TiWMo2Se4Te4 (#8) was studied in PET-OMAD-S (machine-learned potential) (remark: doubtful: it includes the strain energy of another functional's geometry), where its formation energy referenced to the C2/m phases of WMoSe2Te2 and TiMoSe2Te2 equals -0.802 meV atom⁻¹.